Computed values

| compound | system | functional | remark | NQCC C_Q for ¹⁷O [MHz] |
|---|---|---|---|---|
| a-InGaZnO₄ at a low density of 5.24 g/cm³ | O atom (bonded to 2 In, 1 Ga and 1 Zn at 1.91 to 2.16 Å), defect-free, melt-quenched sample 6 | HSE06 on r²SCAN geometries | such values missed their lab check; a learned potential made the glass | -2.17 |